Q: What does GGA-PBE give for a Mg_Li center in LiC (space group No. 71) (1 in 16) (remark: doubtful: it includes the strain energy of another functional's geometry)?
A: The substitution energy is 1.37 eV.